Q: What does DFT (r2SCAN) give for Sc3Be3Ge2Si in P-6m2?
A: The computed band gap is 0.00 eV.

Task: estimate the r2SCANh result for HgZr2O4F2 in C2/m.
Answer: energy of formation -3.10 eV per atom

Q: What does r2SCAN+rVV10 give for VOF in Pmmn?
A: The energy of formation is -2.92 eV per atom.

Task: estimate the r2SCAN+U+rVV10 fit to orders result for Mn2F5 in C2/c (transition: Curie).
Answer: Curie-Weiss temperature by the fit to orders 247 K
Experiment gives Mn2F5 (phase not stated) a Curie-Weiss temperature of -45 K (magnetic susceptibility).

Q: What does DFT (r2SCAN) give for K2MnN2H2 in Ibam?
A: The density is 2.68 g/cm³, the energy above competing phases is 104 meV/atom and the cohesive energy is 3.04 eV/atom.

Q: What does r2SCAN+rVV10 give for Hg3O in P3121?
A: The bulk modulus is 45 GPa.

Task: estimate the DFT (r2SCAN) result for NaMoF4 in I41md.
Answer: volume 13.8 Å³ per atom

Q: What does DFT (PBE) give for Na3SbO4 in P2/c?
A: The energy of formation is -1.62 eV per atom.
Experimentally, Na3SbO4 (phase not stated) has a formation enthalpy of -352 kcal/mol (298 K).

Q: What does r2SCAN+U give for Ba2CrOsO6 in P63mc?
A: The largest atomic moment is 2.27 μB, the magnetisation is 0.00 T and the lead of parallel spins over the best other order is -271 meV per magnetic atom.

Q: What does r2SCAN+U fit to orders give for calcite-type FeBO3 in R-3c (transition: Néel)?
A: The mean-field Néel temperature by the fit to orders is 413 K, the Curie-Weiss temperature by the fit to orders is -460 K, the magnon bandwidth by the fit to orders is 43 meV and the magnon speed by the fit to orders is 15.9 km/s.

Q: What does r2SCAN+U give for Be2MoI2Cl5 in Pc?
A: The net moment is 0.00 μB per atom.

Task: estimate the vdW-DF-cx result for Sm(OH)Se·H2O in Cm.
Answer: density 4.74 g/cm³ and energy above competing phases 51 meV/atom